initially bare InP(110), after adsorbing 4.1 H per nm², 1.47 nm² cell by r2SCAN+rVV10 (remark: from a provisional projection) => ⟨ICOHP⟩ of intact In–P back bonds, before modification, surface In sites taking up 1 added H -4.89 eV, mean ICOHP of remaining indium–phosphorus back bonds after the modification at surface In attached to 1 added H -4.20 eV